DFT results

formula	symmetry	system	method	electronic DOS in a window of about ±0.2 eV centered on the Fermi energy [states/eV per atom]	E(ε) − E(0) [meV/atom]	average in-plane stress (σxx + σyy)/2 (tensile > 0) [GPa]
Mo2SnSe6	Cm	under biaxial strain of -2.4% in the (001) plane	r2SCAN+D3(BJ)	0.296	8.284	-2.557